{"formula": "Pb8MnFe2F24 (lead manganese iron fluoride)", "sg": "#14", "xc": "r2SCAN+U shifted to the HSE06 gap", "onset of direct absorption at 1 per μm [eV]": 2.85, "calculated onset above band gap [eV]": 0.02, "onset of direct absorption at 10 per μm [eV]": 4.21, "direct absorption at 589 nm [per μm]": 0.00, "efficiency of an ideal solar cell 0.5 μm thick by direct absorption [%]": 2.5}
{"formula": "Cs2Ca2P6O18·2H2O", "sg": "#14", "xc": "r2SCAN shifted to the HSE06 gap", "onset of direct absorption at 1 per μm [eV]": 8.13, "calculated onset above band gap [eV]": 0.90, "onset of direct absorption at 10 per μm [eV]": 9.10, "direct absorption at 589 nm [per μm]": 0.00, "efficiency of an ideal solar cell 0.5 μm thick by direct absorption [%]": 0.0}
{"formula": "AlRhF6 (aluminum rhodium fluoride)", "sg": "#148", "xc": "r2SCAN shifted to the HSE06 gap", "onset of direct absorption at 1 per μm [eV]": 4.48, "calculated onset above band gap [eV]": 0.10, "onset of direct absorption at 10 per μm [eV]": 4.63, "direct absorption at 589 nm [per μm]": 0.00, "efficiency of an ideal solar cell 0.5 μm thick by direct absorption [%]": 0.0}
{"formula": "Li4P2O7", "sg": "#14", "xc": "r2SCAN shifted to the HSE06 gap", "onset of direct absorption at 1 per μm [eV]": 8.49, "calculated onset above band gap [eV]": 0.75, "onset of direct absorption at 10 per μm [eV]": 9.33, "direct absorption at 589 nm [per μm]": 0.00, "efficiency of an ideal solar cell 0.5 μm thick by direct absorption [%]": 0.0}
{"formula": "Mg2TaN3", "sg": "C2/c", "xc": "r2SCAN shifted to the HSE06 gap", "onset of direct absorption at 1 per μm [eV]": 3.45, "calculated onset above band gap [eV]": 0.79, "onset of direct absorption at 10 per μm [eV]": 3.61, "direct absorption at 589 nm [per μm]": 0.00, "efficiency of an ideal solar cell 0.5 μm thick by direct absorption [%]": 1.1}
{"formula": "LaSAt", "sg": "#166", "xc": "r2SCAN+rVV10 shifted to the HSE06 gap", "onset of direct absorption at 1 per μm [eV]": 3.70, "calculated onset above band gap [eV]": 0.60, "onset of direct absorption at 10 per μm [eV]": 3.90, "direct absorption at 589 nm [per μm]": 0.00, "efficiency of an ideal solar cell 0.5 μm thick by direct absorption [%]": 0.5}
{"formula": "Y3VO5(OH)3", "sg": "P21/m", "xc": "r2SCAN+U shifted to the HSE06 gap", "onset of direct absorption at 1 per μm [eV]": 3.74, "calculated onset above band gap [eV]": 0.15, "onset of direct absorption at 10 per μm [eV]": 6.18, "direct absorption at 589 nm [per μm]": 0.00, "efficiency of an ideal solar cell 0.5 μm thick by direct absorption [%]": 0.4}
{"formula": "C30H20Co2N6O8", "sg": "#2", "xc": "r2SCAN+rVV10 shifted to the HSE06 gap", "onset of direct absorption at 1 per μm [eV]": 3.25, "calculated onset above band gap [eV]": 0.01, "onset of direct absorption at 10 per μm [eV]": 3.41, "direct absorption at 589 nm [per μm]": 0.00, "efficiency of an ideal solar cell 0.5 μm thick by direct absorption [%]": 1.7}
{"formula": "CsCdPO4", "sg": "#4", "xc": "r2SCAN shifted to the HSE06 gap", "onset of direct absorption at 1 per μm [eV]": 5.68, "calculated onset above band gap [eV]": 0.97, "onset of direct absorption at 10 per μm [eV]": 6.31, "direct absorption at 589 nm [per μm]": 0.00, "efficiency of an ideal solar cell 0.5 μm thick by direct absorption [%]": 0.0}
{"formula": "SrCaPbCl6 (strontium calcium lead chloride)", "sg": "#102", "xc": "r2SCAN+rVV10 shifted to the HSE06 gap", "onset of direct absorption at 1 per μm [eV]": 5.56, "calculated onset above band gap [eV]": 0.00, "onset of direct absorption at 10 per μm [eV]": 5.57, "direct absorption at 589 nm [per μm]": 0.00, "efficiency of an ideal solar cell 0.5 μm thick by direct absorption [%]": 0.0}
{"formula": "olivine-type LiNiPO4", "xc": "r2SCAN+U shifted to the HSE06 gap", "onset of direct absorption at 1 per μm [eV]": 5.66, "calculated onset above band gap [eV]": 0.14, "onset of direct absorption at 10 per μm [eV]": 5.81, "direct absorption at 589 nm [per μm]": 0.00, "efficiency of an ideal solar cell 0.5 μm thick by direct absorption [%]": 0.0}
{"formula": "alpha-CoC4N6", "xc": "r2SCAN shifted to the HSE06 gap", "onset of direct absorption at 1 per μm [eV]": 4.12, "calculated onset above band gap [eV]": 0.13, "onset of direct absorption at 10 per μm [eV]": 5.33, "direct absorption at 589 nm [per μm]": 0.00, "efficiency of an ideal solar cell 0.5 μm thick by direct absorption [%]": 0.0}
{"formula": "CaMn2O4 (calcium manganese oxide)", "sg": "#70", "xc": "r2SCAN+U shifted to the HSE06 gap", "onset of direct absorption at 1 per μm [eV]": 3.99, "calculated onset above band gap [eV]": 0.40, "onset of direct absorption at 10 per μm [eV]": 4.83, "direct absorption at 589 nm [per μm]": 0.00, "efficiency of an ideal solar cell 0.5 μm thick by direct absorption [%]": 0.1}
{"formula": "C6H6BIO2", "sg": "P-1", "xc": "r2SCAN+rVV10 shifted to the HSE06 gap", "onset of direct absorption at 1 per μm [eV]": 4.40, "calculated onset above band gap [eV]": 0.13, "onset of direct absorption at 10 per μm [eV]": 4.53, "direct absorption at 589 nm [per μm]": 0.00, "efficiency of an ideal solar cell 0.5 μm thick by direct absorption [%]": 0.0}
{"formula": "Ba5(BO3)3Cl", "sg": "C2221", "xc": "r2SCAN shifted to the HSE06 gap", "onset of direct absorption at 1 per μm [eV]": 6.17, "calculated onset above band gap [eV]": 0.82, "onset of direct absorption at 10 per μm [eV]": 7.01, "direct absorption at 589 nm [per μm]": 0.00, "efficiency of an ideal solar cell 0.5 μm thick by direct absorption [%]": 0.0}
{"formula": "NaAlGe2O6", "sg": "#15", "xc": "r2SCAN shifted to the HSE06 gap", "onset of direct absorption at 1 per μm [eV]": 5.71, "calculated onset above band gap [eV]": 0.21, "onset of direct absorption at 10 per μm [eV]": 6.51, "direct absorption at 589 nm [per μm]": 0.00, "efficiency of an ideal solar cell 0.5 μm thick by direct absorption [%]": 0.0}
{"formula": "claudetite (As2O3)", "sg": "P21/c", "xc": "r2SCAN+rVV10 shifted to the HSE06 gap", "onset of direct absorption at 1 per μm [eV]": 4.21, "calculated onset above band gap [eV]": 0.24, "onset of direct absorption at 10 per μm [eV]": 4.66, "direct absorption at 589 nm [per μm]": 0.00, "efficiency of an ideal solar cell 0.5 μm thick by direct absorption [%]": 0.0}
{"formula": "Ca3CoMnO6", "sg": "C2/c", "xc": "r2SCAN+U shifted to the HSE06 gap", "onset of direct absorption at 1 per μm [eV]": 3.87, "calculated onset above band gap [eV]": 0.34, "onset of direct absorption at 10 per μm [eV]": 4.03, "direct absorption at 589 nm [per μm]": 0.00, "efficiency of an ideal solar cell 0.5 μm thick by direct absorption [%]": 0.3}
{"formula": "Cs2CaFeI6", "sg": "C2/m", "xc": "r2SCAN+U+rVV10 shifted to the HSE06 gap", "onset of direct absorption at 1 per μm [eV]": 3.51, "calculated onset above band gap [eV]": 0.23, "onset of direct absorption at 10 per μm [eV]": 5.10, "direct absorption at 589 nm [per μm]": 0.00, "efficiency of an ideal solar cell 0.5 μm thick by direct absorption [%]": 1.4}
{"formula": "Rb3BiPa2O9 (rubidium bismuth protactinium oxide)", "sg": "#164", "xc": "r2SCAN shifted to the HSE06 gap", "onset of direct absorption at 1 per μm [eV]": 3.34, "calculated onset above band gap [eV]": 0.22, "onset of direct absorption at 10 per μm [eV]": 3.40, "direct absorption at 589 nm [per μm]": 0.00, "efficiency of an ideal solar cell 0.5 μm thick by direct absorption [%]": 1.9}
{"formula": "C33H34BLiN2O6", "sg": "#1", "xc": "r2SCAN+rVV10 shifted to the HSE06 gap", "onset of direct absorption at 1 per μm [eV]": 4.58, "calculated onset above band gap [eV]": 0.00, "onset of direct absorption at 10 per μm [eV]": 5.09, "direct absorption at 589 nm [per μm]": 0.00, "efficiency of an ideal solar cell 0.5 μm thick by direct absorption [%]": 0.0}
{"formula": "Cu3(PO4)2", "sg": "R3", "xc": "r2SCAN shifted to the HSE06 gap", "onset of direct absorption at 1 per μm [eV]": 3.53, "calculated onset above band gap [eV]": 0.07, "onset of direct absorption at 10 per μm [eV]": 3.68, "direct absorption at 589 nm [per μm]": 0.00, "efficiency of an ideal solar cell 0.5 μm thick by direct absorption [%]": 1.1}
{"formula": "RbTlB2Cl8", "sg": "#147", "xc": "r2SCAN+rVV10 shifted to the HSE06 gap", "onset of direct absorption at 1 per μm [eV]": 6.45, "calculated onset above band gap [eV]": 0.21, "onset of direct absorption at 10 per μm [eV]": 6.53, "direct absorption at 589 nm [per μm]": 0.00, "efficiency of an ideal solar cell 0.5 μm thick by direct absorption [%]": 0.0}
{"formula": "AgFeF5 (silver iron fluoride)", "sg": "#15", "xc": "r2SCAN+U shifted to the HSE06 gap", "onset of direct absorption at 1 per μm [eV]": 2.86, "calculated onset above band gap [eV]": 0.07, "onset of direct absorption at 10 per μm [eV]": 3.06, "direct absorption at 589 nm [per μm]": 0.00, "efficiency of an ideal solar cell 0.5 μm thick by direct absorption [%]": 6.0}